cubic Se3S (space group Im-3m, no. 229) by MACE-MPA-0 (machine-learned potential) (remark: doubtful: the cell and its end members may not have kept one structure) → ΔE_mix vs. Pm-3m S and Pm-3m Se 6.655 meV atom⁻¹
cubic SeS3 (space group Im-3m, no. 229) by PW91 (remark: doubtful: it includes the strain energy of another functional's geometry) → ΔE_mix vs. Pm-3m S and Pm-3m Se 9.765 meV atom⁻¹